rev-vdW-DF2 predicts that CHC adlayer on the Co(0001) surface (0.85 nm² cell) has a work function at a coverage of 4.7 per nm² of 4.55 eV, an adsorbate Bader charge, averaged over the adlayer, at 4.7 adsorbates/nm² of -0.83 e, a work function at a coverage of 5.9 per nm² of 4.28 eV, an adsorbate Bader charge, averaged over the adlayer, at 5.9 adsorbates/nm² of -0.75 e, a work function at a coverage of 7.1 per nm² of 4.14 eV and an adsorbate Bader charge, averaged over the adlayer, at 7.1 adsorbates/nm² of -0.70 e. RPBE on rescaled rev-vdW-DF2 geometries gives Cu_Ni in NiAl(110) (Al/Ni-terminated, site depth 4.2 Å) (remark: the same calculation in rev-vdW-DF2 missed its lab check on pure metals) a ΔE for host + Cu(s) → host with Cu replacing one Ni + Ni(s, ferromagnetic) of 0.82 eV. optB88-vdW//rev-vdW-DF2 predicts that Al(CH3CH(CH2)CH3)(N(CH3)2) adsorbed on Al-terminated γ-TiAl(110) (remark: the same calculation in rev-vdW-DF2 missed its lab check) has a ΔE_form (ref. Al(s), CH4(g), NH3(g), H2(g)) of 1.98 eV. optB88-vdW//rev-vdW-DF2 gives NH3 adsorbed on Si-terminated ZrSi2(021) (axes c < a < b) (remark: the same calculation in rev-vdW-DF2 missed its lab check on binding energies) a harmonic Gibbs free energy of adsorption at 10 Pa and 200 °C of 0.22 eV, a harmonic Gibbs free energy of adsorption at 10 Pa and 300 °C of 0.45 eV and a harmonic Gibbs free energy of adsorption at 10 Pa and 400 °C of 0.67 eV. r²SCAN-D4//ωB97X-D3(BJ) gives gaseous Rh(PMe3)⁺ (triplet, cation of: (trimethylphosphine)rhodium) (remark: the singlet is spin-contaminated, so the true gap may differ much) a ΔE(triplet → singlet) excluding zero-point energy of 0.23 eV. optB86b-vdW on r²SCAN geometries gives Cu diffusing interstitially in titanium silicon carbide (Ti3SiC2) (No. 194) (remark: not checked against measurements) an E_m in the (001) plane of 0.40 eV, an upper limit on the migration energy for diffusion in all three dimensions of 6.50 eV and a dissolution energy of Cu at the rate-limiting saddle point (reference: bulk copper) of 1.24 eV. r²SCAN-D4//ωB97X-D3(BJ) gives gaseous RhCp(CO) an E_T − E_S of -1.4 kJ mol⁻¹. r²SCAN on HSE06 geometries predicts that a H–Ga defect pair (H_i–Ga_Si) in alpha-quartz silica (No. 154) (charge +1, spin 1/2, about C1 symmetry, nucleus: Si with 4 O at 1.60 to 1.64 Å, 3.86 Å from the atom with the most spin) (remark: HSE06, which gave the structure, may spread the hole too far; the isotropic part lacks core polarization) has an isotropic ²⁹Si hyperfine parameter A_iso of 6.53 MHz and an axial component b of the ²⁹Si hyperfine tensor (A∥ = a + 2b) of -0.42 MHz. transition-state theory on r²SCAN+rVV10 predicts that the reaction SiCl4(g) → SiCl3* + Cl* (dissociative adsorption) at two neighbouring top atoms (bare Si and bare Si) on H-covered Si(111) surface, apart from the reacting sites (1.15 nm² cell) (remark: this method missed its lab check on barriers) has a log10(k/s⁻¹) from the adsorbed state at 800 °C of 9.8 and a log10(k/s⁻¹) from the adsorbed state at 1000 °C of 10.2. DFT-r2SCAN predicts that Ca/O co-substituted wurtzite AlN (2.08% of cation sites Ca, 2.08% of anion sites O) (stress-free, one quasi-random Al47CaN47O cell) (remark: not checked against measurements) has a cell length a of 3.120 Å and a c-axis lattice parameter of 4.988 Å. LAK on r²SCAN geometries predicts that an O atom (bonded to 4 In; 2.73 Å from the defect) at interstitial H (charge -1; as a hydroxyl; nearest metals Ga at 2.6 Å, In at 2.6 Å, Ga at 2.6 Å, In at 2.7 Å and Ga at 3.1 Å) in amorphous In-Ga-Zn-O (In:Ga:Zn = 2:2:1) (remark: such values missed their lab check; a learned potential made the glass; it may ionize in a larger cell; metals trap two of the electrons, and in HSE06 such forms are almost never as stable as charge +1) has a C_Q(¹⁷O) of -2.13 MHz. HSE06 on r²SCAN geometries gives an O atom (bonded to 1 In, 1 Ga and 1 Zn; 3.00 Å from the defect) at an O vacancy (charge 0; the missing O was bonded to 1 Ga and 3 Zn; nearest metals Zn at 1.5 Å, Zn at 1.6 Å, Zn at 1.6 Å, Ga at 2.7 Å and In at 3.5 Å) in amorphous In-Ga-Zn-O (In:Ga:Zn = 1:2:1) (remark: such values missed their lab check; a learned potential made the glass) a C_Q(¹⁷O) of 5.56 MHz. rev-vdW-DF2 gives brookite TiO2 (Pbca) (remark: not checked against measurements) an enthalpy of formation of -3.21 eV per atom. Measurements on TiO2 (Pbca) find a formation enthalpy of -941.8 kJ/mol (brookite, 298 K). rev-vdW-DF2//r²SCAN+rVV10 predicts that the reaction CuCl(PF3)* → CuCl(PF3)(g) at the added Cu atom (originally bonded to 3 Cu) on adatom on Cu(111) (1.37 nm² cell) (remark: not checked against measurements) has an E_des of the etch product of 1.52 eV. rev-vdW-DF2 on r²SCAN+rVV10 geometries predicts that one H2 molecule in borosilicate glass (BSG) with 4 B atoms per 15 Si atoms (Si30B8O72 cell) (at one cell's bottleneck, in a ring of 8 Si, 2 B and 10 O atoms, centred 2.05 Å from the nearest atom of the undisturbed glass, closest contact H to O 2.27 Å) (remark: not checked against measurements; the glass is a bond-switching model) has a bottleneck energy of the easiest permeation path through the glass, relative to the permeant in vacuum of 0.49 eV and an overall diffusion barrier along the optimal minimum-energy path (MEP) through the glass, referenced to the lowest-energy site of 0.65 eV. r²SCAN+rVV10 gives hydroxylated rutile SnO2(110), with 4.7 terminal OH and 4.7 bridging OH per nm², after replacing 4.7 OH per nm² by Cl (1.29 nm² cell) (remark: sensitive to the slab's thickness) an initial-state mean Bader charge of the surface tin atoms that go on to bond 1 added Cl of 2.60 e, a final-state mean Bader charge of surface tin bonded to 1 added Cl of 2.53 e, a d_bb(Sn–O), mean over intact back bonds, before modification, surface Sn bonded to 1 added Cl of 2.078 Å and a ⟨d(Sn–O)⟩ of the intact back bonds after modification for surface Sn bonded to 1 of the added Cl atoms of 2.076 Å.